Simulation summary

Task: estimate the DFT (LDA) result for YZrIr (P31m).
Answer: N(E) within ~0.4 eV of EF 0.938 states/eV per atom

Task: estimate the DFT-r2SCAN result for vanadium at the germanium position in GeNi2O4 (Fd-3m) (1 of 4 replaced).
Answer: largest local magnetic moment (spin contribution) 1.665 μ_B

Q: What does DFT-HSE06 give for Li2N12NaNb3Sc6 (Fmm2)?
A: The calculated bandgap is 1.77 eV.

Q: What does HISS give for a freestanding sheet of Cl2Co2O3Te?
A: The calculated max. energy gap near EF is 3.888 eV, the calculated highest occupied to lowest unoccupied eigenvalue gap is 3.888 eV and the largest local magnetic moment (spin contribution) is 2.674 μ_B.

Q: What does DFT-r2SCAN give for C3MoSiTi (P3m1)?
A: The N(E) within ~0.4 eV of EF is 0.222 states/eV per atom.

Q: What does EAM (force field) give for the (001) surface of Ni8Al (I4/mmm) (7.0 Å film)?
A: The γ_surf is 2.03 J m-2.

Q: What does DFT-HSE06 give for a neutral scandium vacancy defect (site 5 of 6) in ordered Sc0.75In0.125Al0.125N (Cm) (32-atom cell, μi = μi(pure element)) (remark: doubtful: it includes the strain energy of another functional's geometry)?
A: The E_f is 11.49 eV.

Q: What does HSE06+D3(BJ) give for a neutral sulfur vacancy defect (site 6 of 6) in MoS3TaTe (Pm) (24 atoms/cell)?
A: The N(E) within ~0.4 eV of EF is 0.236 states/eV per atom.

Task: estimate the BEEF-vdW result for manganese at the tellurium position in hexagonal GaTe (1 of 16 replaced).
Answer: calculated highest occupied to lowest unoccupied eigenvalue gap 0.138 eV

Q: What does DFT-HSE06 give for Sr2Ag2Zn (C2/m)?
A: The incompressibility is 32 GPa.

Q: What does DFT-r2SCAN give for a (001)-oriented surface of Ba2CuO8P2 (C2/m) (13.2 Å slab) (remark: not the ground state)?
A: The largest local magnetic moment (spin contribution) is 0.695 μ_B.

Q: What does DFT-PBEsol give for a neutral tellurium vacancy defect (site 2 of 5) in ordered Mg0.8Cd0.2Te (R3m) (30-atom cell, μi = μi(pure element))?
A: The E_f is 3.46 eV.

Q: What does r²SCAN+D3(BJ) give for a neutral selenium antisite on the platinum site (site 1 of 5) in ordered PtS0.2Se1.6Te0.2 (P3m1) (45 atoms/cell)?
A: The N(E) within ~0.4 eV of EF is 0.227 states/eV per atom.

Q: What does DFT-HSE06 give for a (100)-oriented surface of Ir3Zn7 (C2/m) (6.7 Å slab)?
A: The work function is 4.73 eV.

Q: What does DFT-PBEsol give for a neutral yttrium vacancy defect in ScSe2Y (R3m) (28 atoms/cell)?
A: The N(E) within ~0.4 eV of EF is 0.406 states/eV per atom.

Q: What does HSE12s give for the (001) surface of Sr2ZnO3 (C2/c) (11.8 Å film)?
A: The CBM depth below vacuum is 1.86 eV.

Task: estimate the DFT-r2SCAN result for Zn substituting for Ga (site 1 of 4) in Ga2AlNP2 (Cm) (1 in 12).
Answer: unit cell dimension a 12.32 angstrom, cell parameter along the b axis 3.586 angstrom, cell parameter along the c axis 10.32 angstrom, average of the 4 shortest interatomic distances from the doping site 2.323 angstrom and volumetric strain based on volume per atom -0.332 %

Q: What does DFT-HSE06 give for Ge3Mg3Pd2Ru (P-62m)?
A: The enthalpy of formation is -0.55 eV per atom.

Task: estimate the DFT-HSE06 result for ordered AlAs0.75Sb0.25 (Pm).
Answer: calculated bandgap 1.60 eV

Task: estimate the DFT-HSE06 result for a (001)-oriented surface of O3SiZn (Pnma) (9.6 Å slab).
Answer: CBM depth below vacuum 3.38 eV

Q: What does r²SCAN+rVV10 give for Ni substituting for Co in CoPdP (P4/nmm) (1 in 8)?
A: The N(E) within ~0.4 eV of EF is 0.328 states/eV per atom.

Task: estimate the DFT-r2SCAN result for a neutral scandium antisite on the iridium site in CuIrSc2 (Fm-3m) (32-atom cell, μi = μi(pure element)).
Answer: E_f 3.46 eV

Task: estimate the rVV10 result for a neutral Br vacancy in VBr2 (P-3m1) (27-atom cell, V-rich) (remark: not the ground state).
Answer: E_f 2.24 eV

Q: What does mBEEF give for bismuth at the mercury position in HgK2Se4Sn (I-42m) (1 of 4 replaced) (remark: doubtful: it includes the strain energy of another functional's geometry)?
A: The substitutional energy is 1.09 eV.

Task: estimate the DFT-PBEsol result for Ag2Br2Cl3Cs3 (I4/mmm) (remark: doubtful: the cell is unstable against strain in DFT).
Answer: C11 16.63 GPa, C12 26.53 GPa, C13 12.50 GPa, C33 38.05 GPa and C44 3.56 GPa

Task: estimate the DFT-HSE06 result for a (010)-oriented surface of ordered Sc0.6Ga0.4N (Immm) (4.4 Å slab).
Answer: calculated direct band gap 2.375 eV

Q: What does r²SCAN+rVV10 give for copper at the selenium position (site 1 of 2) in ε-InSe (1 of 16 replaced) (remark: doubtful: the moment doesn't fit the electron count, so bands are partly filled on this k-mesh)?
A: The total magnetic moment per cell is 0.778 μ_B and the largest local magnetic moment (spin contribution) is 0.093 μ_B.

Q: What does PET-OMAD-S (machine-learned potential) give for zinc at the gallium position in GaIrO6Sr (P312) (1 of 6 replaced)?
A: The substitutional energy is 2.39 eV.

Task: estimate the DFT-r2SCAN result for a neutral magnesium vacancy defect in CrMgPd6 (P4/mmm) (32 atoms/cell).
Answer: average outward movement of the atoms coordinating the defect site -0.030 angstrom and largest atomic shift in the host crystal 0.042 angstrom

Q: What does HSE06+D3(BJ) give for a freestanding sheet of ordered GaTe0.5S0.5 (P6_3mc) (4 layers thick) (remark: doubtful)?
A: The IP is 3.84 eV.

Q: What does MACE-MPA-0 (machine-learned potential) give for Au8ScTa (P4/m)?
A: The isotropic aggregate VS is 1.454 km s⁻¹ and the Debye temperature (elastic) is 187.4 K.

Q: What does DFT (LDA) give for the (10-10) surface of V2Mo3Cr4 (P-3m1) (3.6 Å film)?
A: The N(E) within ~0.2 eV of EF is 1.271 states/eV per atom.